First-principles data

CCCC* dissociation to 2 C2* on the Si termination of TaSi2(10-12)
functional: r2SCAN+rVV10//rev-vdW-DF2
remark: the same calculation in rev-vdW-DF2 missed its lab check
intrinsic activation energy of the surface step, from the adsorbed reactant: 1.54 eV

amorphous hydrogenated silicon carbonitride (a-SiCN:H) containing 39 at.% hydrogen (Si36N22C28H54 model), one Kr atom, diffusion bottleneck in a single cell, its center 1.09 Å from the closest atom of the guest-free glass, closest contact d(Kr–H) = 2.51 Å
functional: r2SCAN on r2SCAN+rVV10 geometries
remark: not checked against measurements; the glass is a bond-switching model
Ea for permeation (highest transition state on the easiest route through the glass vs. the free gas): 1.20 eV
ETS − E_min for diffusion (TS: highest point of the easiest path through the glass, min: lowest-energy site): 1.07 eV

amorphous In-Ga-Zn oxide (In:Ga:Zn = 2:2:1), O atom (neighbours Ga at 1.87 Å (which has 4 O), In at 2.12 Å (5 O), In at 2.15 Å (5 O)), defect-free, quenched sample 2, 1 eV broadening, energy scale calibrated to ZnO's measured peak
functional: LAK with a full core hole on r2SCAN geometries
remark: such values missed their lab check; a learned potential made the glass
O K-edge onset energy (σ = 0.25 Mb): 531.59 eV
O K-edge XAS intensity-weighted average energy (IWAE, 528–548 eV): 538.51 eV
energy of the 1st of 4 peaks in the oxygen K-edge X-ray absorption spectrum: 533.2 eV
photon energy of O K-edge absorption peak 2 of 4: 536.6 eV
O K-edge absorption peak energy (3rd of 4 peaks): 538.9 eV
O K-edge NEXAFS peak position (4th of 4): 545.0 eV

thermal ALD of NbSi2 on Si-terminated NbSi2(10-12) from NbF5, then SiH4, then H2, doses: 10 Pa for 2 s then 100 Pa for 10 s then 100 Pa for 10 s, with 5 s purges
functional: a mean-field microkinetic model on rev-vdW-DF2 (worse than guessing on published processes)
remark: this model missed its lab check; saturation is unsure, as dense layers rebuild the surface; self-limited growth; the amount may depend on the film's assumed reach
net Nb atom uptake per ALD cycle at 100 °C: 6.7 atoms/nm²
net Si atom uptake per ALD cycle at 100 °C: 13 atoms/nm²
net Nb atom uptake per ALD cycle at 200 °C: 13 atoms/nm²
net Si atom uptake per ALD cycle at 200 °C: 26 atoms/nm²
net Nb atom uptake per ALD cycle at 300 °C: 14 atoms/nm²
net Si atom uptake per ALD cycle at 300 °C: 28 atoms/nm²

amorphous InGaZnO4 of low density (5.24 g/cm³), Ga atom (with a share of the trapped electrons; neighbours O at 1.84, 1.86 and 2.02 Å; nearest metal In at 2.64 Å; 1.48 Å from the defect) at an O vacancy (charge 0; the missing O was bonded to 1 In, 1 Ga and 2 Zn; nearest metals Ga at 1.5 Å, In at 1.9 Å, Zn at 2.4 Å, Zn at 2.5 Å and Zn at 3.6 Å)
functional: HSE06 on r2SCAN geometries
remark: such values missed their lab check; a learned potential made the glass
quadrupole interaction constant C_Q of the ⁷¹Ga nucleus: 24.9 MHz
asymmetry parameter η of the electric field gradient tensor: 0.45

one Pd atom on suspended graphene containing a single C vacancy
functional: HSE06+rVV10 on r2SCAN+rVV10 geometries
remark: not checked against measurements; leaving the opening costs more
trans-sheet penetration energy barrier measured from the as-landed position: 3.46 eV

gaseous Ta(OMe), name: methoxotantalum
functional: CCSD(T)//ωB97X-D3(BJ)
remark: not checked against measurements; spin-contaminated; a ground state's spin is unsure
first adiabatic ionization energy: 6.64 eV

amorphous InGaZnO_x (In/Ga/Zn molar ratio 1/3/2), O atom (bonded to 3 Ga at 1.85 to 1.97 Å), undefected host, quenched structure no. 3
functional: HSE06 on r2SCAN geometries
remark: such values missed their lab check; a learned potential made the glass
¹⁷O quadrupolar coupling constant C_Q: 5.71 MHz

a shorted capacitor of tetragonal (P4mm) KNbO3 (001) between MoO2-ended SrMoO3(001) electrodes, 17 cation planes thick, ending in KO, cubic perovskite SrMoO3 strained to fit the film, abrupt single-domain model
functional: PBEsol on r2SCAN+rVV10 geometries
remark: the same calculation in r2SCAN+rVV10 missed its lab check; sensitive to the k-mesh; carriers spilled into the film in r2SCAN+rVV10, so barriers and fields reflect a pinned band edge, not the interface; includes any change in the interface's bonding
change in electron Schottky barrier height on polarization reversal (P away from minus toward the electrode): 0.41 eV

AlN(0001), with NH2 on three in four of the top Al atoms and NH3 on the rest, reaction N-H* + Ru(dmbd)(CO)3 → N-Ru(CO)3(dmbd·H)* (Ru(dmbd)(CO)3 = tricarbonyl(2,3-dimethylbutadiene)ruthenium), 1.00 nm² cell, gas at 10 Pa
functional: transition-state theory on rev-vdW-DF2//r2SCAN+rVV10
remark: this method missed its lab check on sticking probabilities; includes a surface proton's move; the polar slab has an unscreened field; the product can fall back, so it assumes a further step that takes 1 s; with estimated vibrations
log10(net TOF / s⁻¹) at 150 °C, without competing reactions: -35.8
log10(net TOF / s⁻¹) at 250 °C, without competing reactions: -31.4
log10(net TOF / s⁻¹) at 350 °C, without competing reactions: -28.4
log10(net TOF / s⁻¹) at 450 °C, without competing reactions: -26.3

Σ11 (441)/(-2-25)[1-10] asymmetric tilt grain boundary in bcc W
functional: r2SCAN
remark: this method missed its lab check
γGB: 2.847 J/m^2
ΔV/A: 0.31 Å

gaseous NHBr⁻, triplet, in loosely held pieces, anion of: bromohydridonitrogen
functional: ωB97X-D3(BJ)
net Hirshfeld charge on the N atom: -0.21 e
net Hirshfeld charge on the H atom: 0.07 e
net Hirshfeld charge on the Br atom: -0.85 e
Hirshfeld Nα − Nβ for the N atom: 1.90
Hirshfeld Nα − Nβ for the H atom: 0.10
Hirshfeld Nα − Nβ for the Br atom: 0.00

α-aluminium oxide in R-3c, No. 167, vacant aluminum site (VAl), charge 0, spin 3/2, about C3 symmetry, nucleus: Al with 6 O at 1.82 to 1.98 Å, 1.93 Å from the atom with the most spin, mean of 3 alike
functional: DD-PBE0 on HSE06 geometries
remark: the ground state is unsure; the isotropic part lacks core polarization
²⁷Al isotropic hyperfine coupling constant: -8.45 MHz
axial part b of the aluminum-27 hyperfine interaction (A∥ = A_iso + 2b): 0.51 MHz

B out-diffusion at Si-terminated CoSi2(111), 2.0 B atoms/nm², from the most stable subsurface site within 2.58 Å of the surface to the most stable surface site
functional: RPBE on rescaled rev-vdW-DF2 geometries
remark: not checked against measurements; the thin clean slab is slightly more stable with its upper planes slid; metastable, as a structure with a displaced host atom lies over 1 eV lower
overall barrier height excluding zero-point energy: 0.35 eV

gaseous tetraisopropoxozirconium (Zr(OiPr)4), O atom (bonded to C and Zr; one of 4 alike), gas phase, single molecule
functional: PBEsol ΔSCF on r2SCAN+rVV10 geometries
remark: its lab check passed, but lacked some of these elements
binding energy Eb of the oxygen 1s level with respect to the vacuum level on a scale anchored to one measured peak: 536.41 eV
O 1s core-level shift with respect to O bound to 2 H atoms in gaseous H2O: -3.49 eV

tetragonal P42/nmc ZrO2 with Sr substituting 9.38% of the cation sites and charge-compensating vacancies on 4.69% of the O sites, stress-free, Zr29Sr3O61 SQS supercell, one configuration
functional: r2SCAN+rVV10
remark: this method missed its lab check; the tetragonal cell is distorted, and is tetragonal only on average; nearer to cubic than to tetragonal
relative energy with respect to the ferroelectric Pca2_1 phase: -77.6 meV per formula unit

the gas-phase reaction PI3 → PI2 + I
functional: a collision-limit estimate on CCSD(T)//PBE0-D3(BJ)
remark: not checked against measurements
common logarithm of an upper bound on the high-pressure-limit rate constant in s⁻¹ at 200 °C: -2.6
common logarithm of an upper bound on the high-pressure-limit rate constant in s⁻¹ at 300 °C: 0.8
common logarithm of an upper bound on the high-pressure-limit rate constant in s⁻¹ at 400 °C: 3.2

α-cristobalite SiO2(101) with 2.4 OSiMe3 and 2.4 OH per nm², recoil ejection of CH3 from the surface, kick along the outward normal to the group CH3 as a whole, which has 1 C-Si bond to the surface and whose C lies 1.00 Å below the highest atom, 1.63 nm² cell at 0 K, one trajectory after a recoil of 5.055 eV
functional: r2SCAN molecular dynamics
attractive force drawing CH3 back to the surface after 108.26 fs: 0.01 eV/Å

(001)-oriented freestanding β-Ga2O3 (C2/m) film 6 cation layers thick, Miller indices referred to a 12.2 × 3.0 × 5.8 Å cell, clean surface
functional: r2SCAN+rVV10
remark: this method missed its lab check
percentage change from bulk in the separation of cation layers 1 and 2 (labelled from the surface inwards, mean of upper and lower faces): 1.5 %
percentage change from bulk in the separation of cation layers 2 and 3 (labelled from the surface inwards, mean of upper and lower faces): 2.0 %
percentage change from bulk in the separation of cation layers 3 and 4 (labelled from the surface inwards, mean of upper and lower faces): -0.2 %

single gas-phase pair of neutral S and Rh atoms, zero of energy at infinitely separated atoms, lowest electronic state obtained
functional: scalar-relativistic PBE0
remark: not checked against measurements
interaction potential at an internuclear distance of 1.2 Å: 35.11 eV
interaction potential at an internuclear distance of 1.3 Å: 20.28 eV
interaction potential at an internuclear distance of 1.4 Å: 10.92 eV
interaction potential at an internuclear distance of 1.5 Å: 4.936 eV
interaction potential at an internuclear distance of 1.6 Å: 1.127 eV
interaction potential at an internuclear distance of 1.8 Å: -2.608 eV

amorphous In-Ga-Zn oxide (In:Ga:Zn = 5:1:3), In atom (bonded to 5 O; to 6 O without the defect; 2.62 Å from the defect) at an O vacancy (charge 0; the missing O was bonded to 2 In and 2 Zn; nearest metals In at 1.4 Å, Zn at 1.8 Å, Zn at 2.6 Å, In at 2.6 Å and Zn at 3.1 Å)
functional: HSE06 on r2SCAN geometries
remark: such values missed their lab check, which had only other elements; a learned potential made the glass
¹¹⁵In NQCC (C_Q): 182 MHz

the gas-phase reaction SiI4 → SiI2 + I2
functional: r2SCAN-D4//PBE0-D3(BJ)
remark: not checked against measurements
molar reaction enthalpy at 298 K: 282.9 kJ/mol

the reaction CH3C(CH2)(CH3)N* → CH3C(CH2)CH3* + N* on Mo(110)
functional: RPBE//rev-vdW-DF2
remark: not checked against measurements
reaction energy with each species adsorbed separately: -0.37 eV

3R-MoS2 in R3m, Zr on Mo's site
functional: r2SCAN+rVV10
remark: the spin is unsure
no. of unpaired electrons for defect charge -1: 1
no. of unpaired electrons for defect charge -2: 0.0
local magnetic moment on the Zr atom in charge state -1, within its PAW sphere: 0.07 Bohr magnetons